DFT results

1. Mg₂Pt₂TlHgSi₂ in P3m1, No. 156, 1/1 SL: PET-OMAD-S (machine-learned potential) highest zone-centre vibration of the computed cell 342.6 cm⁻¹
2. Li₂CuAgF₄ in P6̄m2, No. 187, 1/1 SL: PET-MAD-S 1.6 (machine-learned potential) highest zone-centre vibration of the computed cell 483.8 cm⁻¹
3. CuRuRhNiAl4 in Pmm2, 1 + 1 superlattice: PET-OMat-S (machine-learned potential) highest zone-centre vibration of the computed cell 358.9 cm⁻¹
4. Mo2S3Se in P3m1: PBE+D3(BJ) highest zone-centre vibration of the computed cell 461.4 cm⁻¹
5. YTiC4 in Pmmm: SevenNet-0 (machine-learned potential) highest zone-centre vibration of the computed cell 998.4 cm⁻¹
6. Na₂BiSbS₃Te in Cm, No. 8, 1/1 SL: DFT (LDA) (remark: doubtful) highest zone-centre vibration of the computed cell 236.4 cm⁻¹
7. Cu2ScAlO4 in P-3m1, 1 + 1 superlattice: rigid-ion Morse (force field) highest zone-centre vibration of the computed cell 918.3 cm⁻¹
8. Pb₂CSn in P6₃mc, No. 186: SevenNet-0 (machine-learned potential) highest zone-centre vibration of the computed cell 445.0 cm⁻¹
9. Ba₂F₂IBr in P4mm, No. 99, 1/1 SL: DFT-r2SCAN highest zone-centre vibration of the computed cell 260.1 cm⁻¹
10. Cs2Ta2Se3S3 in P3m1, 1 + 1 superlattice: PET-OMat-S (machine-learned potential) highest zone-centre vibration of the computed cell 410.3 cm⁻¹
11. Cs2AgAuO2 in C2/m, 1 + 1 superlattice: DFT-PBEsol highest zone-centre vibration of the computed cell 524.6 cm⁻¹